DFT results

formula  symmetry  case  theory  remark  result
Ge2 Sc2 Te5  P-3m1, No. 164  -  DFT (LDA)  -  V/N 27.1 Å^3/atom
O6 Pb1 Sr1 Ti2  P4/mmm, No. 123  -1% [001] uniaxial strain  DFT-PBE  doubtful  harmonic mean of the directional hole effective masses 1.680 m0
Cr5 I4 P4  P3m1, No. 156  biaxial ε∥ = +1%, (0001) plane  DFT-PBEsol  -  V/N 21.0 Å^3/atom
As3 Ga2 In1  P3m1, No. 156  under 1.5 GPa pressure  DFT-PBEsol  -  theoretical band gap Eg 0.00 eV